DFT results

When a (001) slab of rock-salt SrPo (13.5-Å-thick slab) is calculated with HISS+SOC, the ionisation energy is 4.22 eV.